Cr(CO)₆/cubic TaN(100) adsorption system (bare surface, distorted), associative (non-dissociative) adsorption at 0.65 nm⁻²; rev-vdW-DF2 (remark: the thin slab distorts; the surface is metastable, as it has a lower form; at best metastable, as a reacted form is lower in r2SCAN+rVV10); shortest bond from adsorbate O to surface Ta 2.03 Å